Formula	Case	Method	Remark	Result
hydroxylated monoclinic HfO2(-111), with 2.3 terminal OH and 2.3 bridging OH per nm²	Si atom (bonded to 2 N and 2 C) of intact adsorbed SiMe2(NMe2)2, coverage 0.76 per nm²	r2SCAN+rVV10	-	shortest Si–N bond 1.74 Å; maximum bond distance r_max(Si–N) 1.81 Å; shortest Si–C bond 1.86 Å; maximum bond distance r_max(Si–C) 1.87 Å; height relative to the topmost heavy atom of the surface before adsorption 2.2 Å
adsorbate-free β-Si3N4(0001)	surface Si atom (bonded to 3 N, and to O of the adsorbate; 0.1 Å below the adsorbate-free surface's top heavy atom) beside reacted MeOH (split into CH3O (on Si) and H (on N)), coverage 0.67 per nm²	r2SCAN+rVV10	the surface is metastable, as it has a lower form; other products may be lower	shortest Si–N bond 1.71 Å; maximum bond distance r_max(Si–N) 1.80 Å; Si–O(ads) bond length 1.60 Å